According to r²SCAN, B_Ge (site 2 of 3) in Ge3Zr2TiO9 in #143 (1 in 9) has a substitution energy of 0.56 eV. At the HSE06 level, Hf substituting for Eu in EuNbO4 in C2/c (1 in 4) (remark: doubtful: it includes the strain energy of another functional's geometry) shows a substitution energy of -0.78 eV. According to r²SCAN+D3(BJ)-ATM, As_S (site 3 of 4) in ordered TiSnS2.5Se1.5 in #8 (1 in 10) (remark: doubtful: it includes the strain energy of another functional's geometry) has a substitution energy of 2.07 eV. At the PBEsol level, B_N in δ′-NbN in #194 (1 in 18) shows a substitution energy of 1.89 eV. According to PBEsol, Ga_Cr (4-fold site) in Cr23C6 in #225 (1 in 23) has a substitution energy of 0.48 eV. At the PBEsol level, Si_Al in Al3NiIr2Ti3 in #189 (1 in 9) shows a substitution energy of -0.41 eV. According to r²SCAN, Ge_In (next to 2 In and 10 Sr) in In3Sr7O2 in #10 (1 in 6) has a substitution energy of 0.13 eV. At the MACE-MPA-0 (machine-learned potential) level, Sc_Bi in Bi2Ge3O9 in #176 (1 in 4) shows a substitution energy of -4.49 eV. According to r²SCAN+D3(BJ)-ATM, Se substituting for I in RbSr2O6I in R-3 (1 in 4) (remark: doubtful: it includes the strain energy of another functional's geometry) has a substitution energy of 1.24 eV. At the r²SCAN+rVV10 level, In_Zn in Zn2Pd3Hf3 in #193 (1 in 8) shows a substitution energy of -0.11 eV. At the r²SCAN+rVV10 level, Cd_Cu in ZnCuBa2 in #194 (1 in 8) (remark: doubtful) shows a substitution energy of -0.20 eV. At the r²SCAN+D4 level, Al_Ga (next to 2 As and 2 Bi) in Ga4As3Bi in #5 (1 in 24) (remark: doubtful: it includes the strain energy of another functional's geometry) shows a substitution energy of -0.10 eV. According to HSE06, Hf_Sc in ZnNiRuSc in #216 (1 in 8) has a substitution energy of -0.54 eV. At the r²SCAN level, Cd_Zn in ZnAgMg in #187 (1 in 12) shows a substitution energy of 0.12 eV. At the HSE06 level, Mo substituting for W (site 1 of 2) in W2Ru3Ir3 in P-6m2 (1 in 6) shows a substitution energy of 0.14 eV. At the r²SCAN level, Ag_Sr in SnSrSeTe in #25 (1 in 8) shows a substitution energy of 4.36 eV.